Computed values

Task: estimate the DFT-PBEsol result for Ta₂Nb₂C₂TeS (Pmm2) (1/1 superlattice).
Answer: density of states within about 0.4 eV of the Fermi energy 0.430 states/eV per atom